Simulation summary

HSE run on an O vacancy with added NH near the interface of amorphous SiO2 on amorphous InGaZnO4 (model 2), 2.3 Å into the amorphous InGaZnO4 from interface 1 (remark: one site in one model; shallow levels aren't counted; the passivant doesn't stay bonded at the defect; includes a wider rearrangement of the stack) finished: stable charge state at the a-InGaZnO₄ VBM = 4 e, charge state of lowest formation energy at the conduction band minimum of amorphous InGaZnO₄ = 0.00 e
TASK run on V_O defect in the interface region of a-Al₂O₃ on a-InGaZnO₄, within non-crystalline InGaZnO₄, 1.6 Å from interface no. 2 (remark: one site in one model; shallow levels aren't counted; includes a wider rearrangement of the stack; a lower structure may be missing) finished: stable charge state at the a-InGaZnO₄ VBM = 2 e, charge state of lowest formation energy at the conduction band minimum of amorphous InGaZnO₄ = 0.00 e
TASK run on interstitial O near the interface of amorphous HfO2 on amorphous InGaZnO4, 0.5 Å into the amorphous HfO2 from interface 1, bonded to 1 Hf + 1 O + 1 Zn at charge 0, bonded to 1 Hf + 1 In + 1 Zn at charge -2 (remark: one site in one model; shallow levels aren't counted; includes a wider rearrangement of the stack; its depth differs with its charge) finished: stable charge state at the a-InGaZnO₄ VBM = 0.00 e, charge state of lowest formation energy at the conduction band minimum of amorphous InGaZnO₄ = -2 e